* NaNpTe2O8 (P-1): r²SCAN principal component of the electric field gradient at the sodium site -1.48 ×10²¹ V/m², sodium electric field gradient (EFG) asymmetry parameter 0.67, abs(CQ) for Na 3.71 MHz, highest pure quadrupole resonance frequency of sodium 1.99 MHz, principal component of the electric field gradient at the neptunium site 121 ×10²¹ V/m², neptunium electric field gradient (EFG) asymmetry parameter 0.10
* CaZn11 (I41/amd): r²SCAN elastic stiffness C11 162 GPa, elastic stiffness C12 45.4 GPa, elastic stiffness C13 45.4 GPa, elastic stiffness C33 169 GPa, elastic stiffness C44 56.6 GPa, elastic stiffness C66 41.8 GPa
* Fe2NiPt9 (P4/mmm): r²SCAN formation energy from the elements -0.23 eV atom⁻¹
* Ra2SrBi2 (Cmc21): r2SCAN+rVV10 average Bader volume of Ra 39.6 Å3, average Bader volume of Sr 23.7 Å3, average Bader volume of Bi 69.3 Å3
* La2NiGeO6 (P21/c): r2SCAN+U density-of-states mass of conduction electrons 2.9 m0, effective density of states in the conduction band at 300 K 1.2e+20 per cm³, spacing of the two lowest conduction bands in the spin channel of the CBM 0.14 eV, mh 1.4 m0, hole DOS mass mdh 2.6 m0, hole effective density of states (Nv) at 300 K 1e+20 per cm³
* Ti2Nb6Mo (P-1): r²SCAN colour parameter L* 79, CIELAB a* 1, colour coordinate b* 1, CIELAB chroma 2
* ScSbO4 (Cmmm): r²SCAN average Bader volume of Sc 8.3 Å3, average Bader volume of Sb 9.2 Å3, average Bader volume of O 13.4 Å3
* Cs2H2P2O7 (C2/c): r²SCAN elastic stiffness C46 2.4 GPa